scheelite-type scandium vanadate (space group I41/a, #88) (wavelength: 589) was studied in HSE06 with independent particles, where its α_HSE06(589 nm) equals 0 per μm, its ion-clamped IPA dielectric constant computed on HSE06 bands equals 5.08 and its Vd (HSE06 bands) equals 21.6.